DFT results

compound  symmetry  system  method  remark  result
ordered In0.4Ga0.4Al0.2As  Cm  Cd_{In} defect (site 1 of 2), substituted fraction x = 1/6  RPBE  doubtful: it includes the strain energy of another functional's geometry  substitution energy 0.79 eV
L10 PtFe  P4/mmm  (110)-oriented surface, d_slab = 5.7 Å  PBEsol  -  density of states within about 0.2 eV of the Fermi level 1.015 states/eV per atom; largest spin moment on one atom 3.114 μB
TiTe2 (titanium telluride)  C2/m  -  PBE+D3(BJ)  -  density of states within about 0.4 eV of the Fermi level 0.491 states/eV per atom; Drude plasma energy (mean over directions) 3.467 eV; resistivity times mean free path, ρλ (mean over directions) 20.86 10⁻¹⁶ Ω m²
PbFCl-type SmOCl  -  (100)-oriented surface, d_slab = 3.9 Å  PBEsol  -  density of states within about 0.2 eV of the Fermi level 2.035 states/eV per atom; spin polarisation near the Fermi level 100 %